[r²SCAN] 3C-SiC (F-43m) with V on 6.25% of the Si sites (3.0×10²¹ cm⁻³), periodic array of neutral dopants, at the undoped r2SCAN lattice, site symmetry -42m, no spin-orbit coupling (remark: not checked against measurements; another form is close in energy, and other methods may prefer it): dopant scattering potential for electrons (rms matrix element times cell volume, between states 1.44 Å⁻¹ apart and 0.00 eV from the band edge) = 4 eV Å³
[r²SCAN] amorphous In-Zn mixed oxide with a molar In-to-Zn ratio of 1:3, O atom (bonded to 3 In; to 4 In without the defect; 2.80 Å from the defect) at an O vacancy holding one H (charge +1; as H on metal; the missing O was bonded to 2 In and 2 Zn; nearest metals Zn at 1.9 Å, Zn at 2.2 Å, In at 2.4 Å, In at 2.4 Å and Zn at 3.1 Å) (remark: such values missed their lab check; a learned potential made the glass): quadrupole coupling C_Q of ¹⁷O = 4.34 MHz, field-gradient asymmetry η = 0.34
[LAK on r²SCAN geometries] amorphous In-Ga-Zn oxide (In:Ga:Zn = 2:3:1), In atom (bonded to 6 O; 3.30 Å from the defect) at an O vacancy with one H 5.5 Å away (charge +1; as H on metal; the missing O was bonded to 1 In and 2 Ga; the metals nearest to the vacant site are Ga at 1.8 Å, Ga at 2.1 Å, In at 2.3 Å, Ga at 2.8 Å and Ga at 3.3 Å) (remark: such values missed their lab check, which had only other elements; a learned potential made the glass): quadrupole coupling C_Q of ¹¹⁵In = -244 MHz
[PBEsol] clean Ru(0001) surface, band of the C-H stretch of CH3 bonded to N (the 7th highest in wavenumber of 7 such; one mode per cell) at the reacting site after the step Ta(NMe2)5 → Ta(NMe2)4* + NMe2*, 1.0 nm² surface cell (remark: another conformer than in r2SCAN+rVV10; the product may have lower forms): mean length of the stretching bonds = 1.155 Å
[RPBE//r²SCAN+rVV10] β-Si3N4(0001) surface with 6.0 NH2/nm² and 6.0 NH/nm², reaction N-Ta(NMe2)4* + N2H4 → N-Ta(NMe2)3(NHNH2)* + HNMe2 (co-reactant's ligand exchange; following N-H* + Ta(NMe2)5 → N-Ta(NMe2)4* + HNMe2; the grafted Ta is bonded to one NH of the surface), cell area 1.50 nm² (remark: r2SCAN+rVV10 missed its lab check on barriers; a higher saddle may lie on the way): activation barrier (from the adsorbed state) = 1.49 eV, transition-state energy (relative to the separated reactants) = 1.68 eV, reverse barrier (from the adsorbed products) = 0.41 eV, overall barrier (largest rise from any state to a later one, desorption included) = 1.68 eV
[HSE06 ΔSCF on r²SCAN+rVV10 geometries] clean (111) facet of bixbyite-structured Y2O3, surface Y atom (bonded to 5 O, and to O of the adsorbate; 1.0 Å below the adsorbate-free surface's top heavy atom; one of 3 alike) beside reacted HCOOH (split into CHO2 (on Y) and H (on O)), adsorption density 0.52 nm⁻² (remark: its lab check passed, but had no case like this; other products may be lower; less sure for a transition metal in a compound): core-level Y 3d5/2 binding-energy shift (relative to the substrate's own line) = 0.32 eV
[RPBE//r²SCAN+rVV10] fluorinated anatase TiO2(001), with 4.7 terminal F per nm², after replacing 2.3 O per nm² by 2 F each, reaction O(surface) + F2(g) → 2 F(surface) + 1/2 O2(g), 1.28 nm² cell (remark: not checked against measurements; a rebuilt layer, which a real surface needn't reach): mean reaction energy (from zero up to this coverage) = -3.79 eV
[LAK on r²SCAN geometries] amorphous Ga-Zn oxide (Ga:Zn = 2:1), O atom (bonded to 3 Ga; 3.55 Å from the defect) at interstitial H (charge -1; as H on metal; nearest metals Ga at 1.5 Å, Ga at 3.3 Å, Zn at 3.3 Å, Ga at 3.3 Å and Ga at 3.4 Å) (remark: such values missed their lab check; a learned potential made the glass; usually not the lowest form at this charge; includes a lasting rearrangement of the glass; the sign means little, as η is near 1): quadrupole coupling C_Q of ¹⁷O = 4.41 MHz